DFT results

Q: What does hybrid DFT (HSE06) give for O vacancy in amorphous Zr2Al2O7 (mean over sites) (remark: this method failed its lab check; a learned potential made the glass)?
A: The (+1/+2) charge transition level above the VBM is 4.01 eV, the (+1/+2) charge transition level below the CBM is 1.26 eV, the (0/+1) charge transition level above the VBM is 4.03 eV, the donor ionization energy (0/+1) is 1.24 eV, the acceptor ionization energy (-1/0) is 4.76 eV and the (-1/0) charge transition level below the CBM is 0.51 eV.

Q: What does r2SCAN+rVV10 give for amorphous HfO2–La2O3 (77.3 mol% HfO2, 22.7 mol% La2O3) (remark: a learned potential made the glass)?
A: The site-averaged Hf Born charge is 4.84 e, the site-averaged La Born charge is 4.25 e and the site-averaged O Born charge is -2.55 e.

Q: What does hybrid DFT (HSE06) give for a germanium atom occupying an aluminum site in amorphous Al42.86O42.86N14.29 (remark: this method failed its lab check in oxides; a learned potential made the glass)?
A: The standard deviation over sites of the +1/0 transition level above the valence band edge is 0.57 eV, the standard deviation over sites of the 0/-1 transition level above the valence band edge is 0.48 eV and the standard deviation over sites of the +1/-1 transition level above the valence band edge is 0.44 eV.

Task: estimate the r2SCAN+rVV10 result for amorphous As43Se17S40 (at.%) (remark: a learned potential made the glass; this method failed its lab check; its conductivities tend to be low).
Answer: κAF at 600 K 0.168 W/m·K